Simulation summary

DFT-r2SCAN run on hexagonal Zr (zirconium) (P6_3/mmc), Mn replacing Zr at the I_2 fault, (0001) plane, (remark: this method missed its lab check) finished: change in fault energy per 1% of sites, estimated for a dilute random solid solution = -7.4 mJ/m²